DFT results

With r²SCAN with semicore states, we obtain for an O atom (bonded to 3 Ga at 1.84 to 1.88 Å) in In-Ga-O in the amorphous phase (In:Ga at. ratio 1:2) (sample 4, generated by quenching, no defect introduced) (remark: such values missed their lab check; a learned potential made the glass) a quadrupole coupling C_Q of ¹⁷O of 5.75 MHz.
With r²SCAN, we obtain for an O atom (bonded to 3 In and 1 Zn; to 2 In and 1 Zn without the defect; 2.62 Å from the defect) at an O vacancy with one H 2.9 Å away (charge -1; as H on metal; the missing O was bonded to 1 In, 1 Ga and 2 Zn; the metals nearest to the vacant site are Ga at 1.7 Å, In at 1.9 Å, Zn at 2.2 Å, Zn at 2.3 Å and In at 3.6 Å) in a-In–Ga–Zn–O with cation ratio In:Ga:Zn = 3:2:1 (remark: such values missed their lab check; a learned potential made the glass; it may ionize in a larger cell; metals trap two of the electrons, and in HSE06 such forms are almost never as stable as charge +1; the sign means little, as η is near 1) a quadrupole coupling C_Q of ¹⁷O of -1.84 MHz and a field-gradient asymmetry η of 0.93.
Calculations on an O atom (bonded to 2 Ga and 1 Zn; 3.05 Å from the defect) at interstitial H (charge +1; as a hydroxyl; nearest metals Ga at 2.4 Å, Ga at 2.5 Å, Ga at 2.5 Å, Zn at 2.6 Å and In at 3.1 Å) in amorphous In-Ga-Zn oxide (In:Ga:Zn = 1:3:2) with HSE06 on r²SCAN geometries (remark: such values missed their lab check; a learned potential made the glass) yield a quadrupole coupling C_Q of ¹⁷O of 5.99 MHz.
With r²SCAN with semicore states, we obtain for an O atom (bonded to 1 In and 3 Zn at 1.95 to 2.24 Å) in a-In–Ga–Zn–O with cation ratio In:Ga:Zn = 2:1:3 (sample 7, generated by quenching, no defect introduced) (remark: such values missed their lab check; a learned potential made the glass) a quadrupole coupling C_Q of ¹⁷O of -1.98 MHz.